Calculated properties

- Mo3WO12 in Cm, +3% biaxial strain parallel to (001), zero out-of-plane strain: hybrid DFT (HSE06) computed direct gap Eg,dir 3.393 eV